Simulation summary

| Compound | Case | Theory | Remark | Base-10 logarithm of the per-site net rate in s⁻¹ at 150 °C, assuming no competing reactions | Base-10 logarithm of the per-site net rate in s⁻¹ at 250 °C, assuming no competing reactions | Base-10 logarithm of the per-site net rate in s⁻¹ at 350 °C, assuming no competing reactions | Base-10 logarithm of the per-site net rate in s⁻¹ at 450 °C, assuming no competing reactions |
|---|---|---|---|---|---|---|---|
| amorphous SiO2 surface bearing 4.1 OH groups per nm² | reaction C4H7O2* + H2O → nPrCOOH + OH* at a full inhibitor layer of butanoic acid (bound by nPrCOOH + OH* → C4H7O2* + H2O; 3.4 per nm²), supercell area 1.45 nm², p_gas = 10 Pa | transition-state theory on HSE06-D3(BJ)//r2SCAN+rVV10 | r2SCAN+rVV10 missed its lab check on layers' densities and losses; a higher saddle may lie on the way; one patch of a glass that a learned potential made; the loss may only thin the layer; the slab has a lower form | -6.5 | -5.2 | -4.3 | -3.6 |